Si, Si_i–In_Si center, energetically preferred configuration in each charge state
functional: DD-r²SCAN
algebraically smallest eigenvalue of Pij, the elastic dipole tensor, in the 0 charge state (positive if the crystal expands): 9.9 eV
intermediate eigenvalue of the elastic dipole tensor in charge state 0 (positive for lattice expansion): 10.4 eV
maximum eigenvalue of the elastic dipole tensor Pij for q = 0 (positive = expansive): 17.3 eV

4H-CSi (No. 186), N_i–P_C center, energetically preferred configuration in each charge state
functional: DD-r²SCAN
remark: the pair may not be bound; not checked against measurements
P_min (q = +2, EF at VBM), lowest principal value of the elastic dipole tensor Pij (P > 0 for expansion): 1.8 eV
P2 (principal elastic dipole components ordered P1 ≤ P2 ≤ P3, positive = expansive), q = +2, EF = E_VBM: 29.4 eV
largest eigenvalue of the defect force-dipole tensor at charge +2, with the Fermi level at the valence band edge (positive when the defect expands the lattice): 49.2 eV

HfO2 (Pca21), C on O's site, in its lowest form at each charge
functional: DD-r²SCAN
remark: the supercell may bias an open shell's anisotropy; not checked against measurements
P_min (q = +1, EF at VBM), lowest principal value of the elastic dipole tensor Pij (P > 0 for expansion): -9.5 eV
P2 (principal elastic dipole components ordered P1 ≤ P2 ≤ P3, positive = expansive), q = +1, EF = E_VBM: 8.8 eV
largest eigenvalue of the defect force-dipole tensor at charge +1, with the Fermi level at the valence band edge (positive when the defect expands the lattice): 17.0 eV

c-BN, point defect O_i, in the energetically most favorable arrangement on its migration route
functional: DFT-PBEsol
remark: not checked against measurements
algebraically smallest eigenvalue of Pij, the elastic dipole tensor, in the 0 charge state (positive if the crystal expands): 15.0 eV
intermediate eigenvalue of the elastic dipole tensor in charge state 0 (positive for lattice expansion): 15.0 eV
maximum eigenvalue of the elastic dipole tensor Pij for q = 0 (positive = expansive): 42.9 eV

bixbyite In2O3 (No. 206), O_i–H_i center, energetically preferred configuration in each charge state
functional: DFT-r2SCAN
remark: not checked against measurements
P_min (q = +1, EF at VBM), lowest principal value of the elastic dipole tensor Pij (P > 0 for expansion): 9.4 eV
P2 (principal elastic dipole components ordered P1 ≤ P2 ≤ P3, positive = expansive), q = +1, EF = E_VBM: 11.9 eV
largest eigenvalue of the defect force-dipole tensor at charge +1, with the Fermi level at the valence band edge (positive when the defect expands the lattice): 15.3 eV

monoclinic O2Zr (No. 14), H_i–Cl_O center, energetically preferred configuration in each charge state
functional: DFT-HSE06
remark: not checked against measurements
algebraically smallest eigenvalue of Pij, the elastic dipole tensor, in the 0 charge state (positive if the crystal expands): 2.3 eV
intermediate eigenvalue of the elastic dipole tensor in charge state 0 (positive for lattice expansion): 7.0 eV
maximum eigenvalue of the elastic dipole tensor Pij for q = 0 (positive = expansive): 18.3 eV

HfO4Zr (No. 7), W_Hf–F_O center, chemically ordered alloy, most stable configuration at every charge state
functional: DFT-r2SCAN
remark: the supercell may bias an open shell's anisotropy; not checked against measurements
P_min (q = -1, EF at VBM), lowest principal value of the elastic dipole tensor Pij (P > 0 for expansion): 2.8 eV
P2 (principal elastic dipole components ordered P1 ≤ P2 ≤ P3, positive = expansive), q = -1, EF = E_VBM: 7.1 eV
largest eigenvalue of the defect force-dipole tensor at charge -1, with the Fermi level at the valence band edge (positive when the defect expands the lattice): 10.9 eV

C54-Si2Ti, point defect Zr_Ti
functional: RPBE
remark: not checked against measurements
lowest principal elastic dipole moment (positive sign: defect expands the lattice): 5.6 eV
middle principal value of the elastic dipole tensor Pij (positive = expands the crystal): 7.2 eV
largest eigenvalue of the defect force-dipole tensor (positive when the defect expands the lattice): 7.7 eV

AlN, v_Al–Zr_Al center, in the energetically most favorable arrangement on its migration route
functional: DFT-HSE06
remark: a rival form or path lies close; not checked against measurements
P_min (q = -2, EF at VBM), lowest principal value of the elastic dipole tensor Pij (P > 0 for expansion): -11.4 eV
P2 (principal elastic dipole components ordered P1 ≤ P2 ≤ P3, positive = expansive), q = -2, EF = E_VBM: 28.3 eV
largest eigenvalue of the defect force-dipole tensor at charge -2, with the Fermi level at the valence band edge (positive when the defect expands the lattice): 30.9 eV

GaP, point defect P_i, energetically preferred configuration in each charge state
functional: DD-r²SCAN
remark: not checked against measurements
algebraically smallest eigenvalue of Pij, the elastic dipole tensor, in the 0 charge state (positive if the crystal expands): 5.5 eV
intermediate eigenvalue of the elastic dipole tensor in charge state 0 (positive for lattice expansion): 9.5 eV
maximum eigenvalue of the elastic dipole tensor Pij for q = 0 (positive = expansive): 22.6 eV

sinoite (N2OSi2), point defect B_i, in the energetically most favorable arrangement on its migration route
functional: DFT-PBEsol
remark: not checked against measurements
P_min (q = -1, EF at VBM), lowest principal value of the elastic dipole tensor Pij (P > 0 for expansion): 3.2 eV
P2 (principal elastic dipole components ordered P1 ≤ P2 ≤ P3, positive = expansive), q = -1, EF = E_VBM: 7.5 eV
largest eigenvalue of the defect force-dipole tensor at charge -1, with the Fermi level at the valence band edge (positive when the defect expands the lattice): 19.6 eV

orthorhombic NiSi (No. 62), v_Si–Ge_Si center, in the energetically most favorable arrangement on its migration route
functional: DFT-r2SCAN
remark: a rival form or path lies close; not checked against measurements
lowest principal elastic dipole moment (positive sign: defect expands the lattice): -6.5 eV
middle principal value of the elastic dipole tensor Pij (positive = expands the crystal): -4.1 eV
largest eigenvalue of the defect force-dipole tensor (positive when the defect expands the lattice): 2.5 eV

B20 CoSi (No. 198), point defect Be_Co
functional: DFT-PBEsol
remark: not checked against measurements
lowest principal elastic dipole moment (positive sign: defect expands the lattice): 0.6 eV
middle principal value of the elastic dipole tensor Pij (positive = expands the crystal): 0.6 eV
largest eigenvalue of the defect force-dipole tensor (positive when the defect expands the lattice): 2.4 eV

β-Ga2O3 (C2/m), Ge on Ga's site next to interstitial O, in its lowest form at each charge
functional: DFT-r2SCAN
remark: not checked against measurements
P_min (q = -1, EF at VBM), lowest principal value of the elastic dipole tensor Pij (P > 0 for expansion): 7.5 eV
P2 (principal elastic dipole components ordered P1 ≤ P2 ≤ P3, positive = expansive), q = -1, EF = E_VBM: 15.1 eV
largest eigenvalue of the defect force-dipole tensor at charge -1, with the Fermi level at the valence band edge (positive when the defect expands the lattice): 15.9 eV

cubic Sc2O3 (Ia-3), interstitial H next to interstitial H, in its lowest form at each charge
functional: DFT-HSE06
remark: the pair may not be bound; not checked against measurements
P_min (q = +2, EF at VBM), lowest principal value of the elastic dipole tensor Pij (P > 0 for expansion): 4.5 eV
P2 (principal elastic dipole components ordered P1 ≤ P2 ≤ P3, positive = expansive), q = +2, EF = E_VBM: 6.3 eV
largest eigenvalue of the defect force-dipole tensor at charge +2, with the Fermi level at the valence band edge (positive when the defect expands the lattice): 8.9 eV

InP, point defect Ru_i, in the energetically most favorable arrangement on its migration route
functional: DFT-r2SCAN
remark: a rival form or path lies close; this method missed its lab check
algebraically smallest eigenvalue of Pij, the elastic dipole tensor, in the 0 charge state (positive if the crystal expands): 2.6 eV
intermediate eigenvalue of the elastic dipole tensor in charge state 0 (positive for lattice expansion): 2.6 eV
maximum eigenvalue of the elastic dipole tensor Pij for q = 0 (positive = expansive): 10.4 eV

InGaZnO4 (P2/m), Ag on Ga's site, with its cations ordered, in its lowest form at each charge
functional: HSEsol
remark: not checked against measurements
algebraically smallest eigenvalue of Pij, the elastic dipole tensor, in the 0 charge state (positive if the crystal expands): 3.6 eV
intermediate eigenvalue of the elastic dipole tensor in charge state 0 (positive for lattice expansion): 9.8 eV
maximum eigenvalue of the elastic dipole tensor Pij for q = 0 (positive = expansive): 11.1 eV

cubic AsB, point defect v_As, energetically preferred configuration in each charge state
functional: DFT-r2SCAN
remark: the same atoms are lower as another defect; not checked against measurements
algebraically smallest eigenvalue of Pij, the elastic dipole tensor, in the 0 charge state (positive if the crystal expands): -4.4 eV
intermediate eigenvalue of the elastic dipole tensor in charge state 0 (positive for lattice expansion): -3.0 eV
maximum eigenvalue of the elastic dipole tensor Pij for q = 0 (positive = expansive): 2.2 eV

Ta (No. 229), v_Ta–Si_Ta center, in the energetically most favorable arrangement on its migration route
functional: DFT-r2SCAN
remark: a rival form or path lies close; the same calculation in PBEsol missed its lab check
lowest principal elastic dipole moment (positive sign: defect expands the lattice): -17.7 eV
middle principal value of the elastic dipole tensor Pij (positive = expands the crystal): -17.7 eV
largest eigenvalue of the defect force-dipole tensor (positive when the defect expands the lattice): -16.8 eV

quartz (O2Si) (No. 154), point defect N_O, energetically preferred configuration in each charge state
functional: DD-r²SCAN
remark: not checked against measurements
P_min (q = -1, EF at VBM), lowest principal value of the elastic dipole tensor Pij (P > 0 for expansion): -1.2 eV
P2 (principal elastic dipole components ordered P1 ≤ P2 ≤ P3, positive = expansive), q = -1, EF = E_VBM: 0.6 eV
largest eigenvalue of the defect force-dipole tensor at charge -1, with the Fermi level at the valence band edge (positive when the defect expands the lattice): 3.5 eV

diamond (C), H_i–B_C center, energetically preferred configuration in each charge state
functional: DFT-r2SCAN
remark: the pair may not be bound
P_min (q = -2, EF at VBM), lowest principal value of the elastic dipole tensor Pij (P > 0 for expansion): 8.2 eV
P2 (principal elastic dipole components ordered P1 ≤ P2 ≤ P3, positive = expansive), q = -2, EF = E_VBM: 8.3 eV
largest eigenvalue of the defect force-dipole tensor at charge -2, with the Fermi level at the valence band edge (positive when the defect expands the lattice): 46.3 eV

β-N4Si3, point defect Cd_Si, energetically preferred configuration in each charge state
functional: DD-r²SCAN
remark: the spin is unsure; the supercell may bias an open shell's anisotropy; not checked against measurements
algebraically smallest eigenvalue of Pij, the elastic dipole tensor, in the 0 charge state (positive if the crystal expands): 18.0 eV
intermediate eigenvalue of the elastic dipole tensor in charge state 0 (positive for lattice expansion): 27.7 eV
maximum eigenvalue of the elastic dipole tensor Pij for q = 0 (positive = expansive): 33.4 eV

hexagonal La2O3 (P-3m1), Al on La's site next to interstitial O, in its lowest form at each charge
functional: DFT-HSE06
remark: the supercell may bias an open shell's anisotropy; not checked against measurements
P_min (q = +1, EF at VBM), lowest principal value of the elastic dipole tensor Pij (P > 0 for expansion): -8.9 eV
P2 (principal elastic dipole components ordered P1 ≤ P2 ≤ P3, positive = expansive), q = +1, EF = E_VBM: -1.8 eV
largest eigenvalue of the defect force-dipole tensor at charge +1, with the Fermi level at the valence band edge (positive when the defect expands the lattice): 7.7 eV

Ge, H_i–F_i center, energetically preferred configuration in each charge state
functional: DFT-r2SCAN
algebraically smallest eigenvalue of Pij, the elastic dipole tensor, in the 0 charge state (positive if the crystal expands): 7.5 eV
intermediate eigenvalue of the elastic dipole tensor in charge state 0 (positive for lattice expansion): 7.5 eV
maximum eigenvalue of the elastic dipole tensor Pij for q = 0 (positive = expansive): 11.4 eV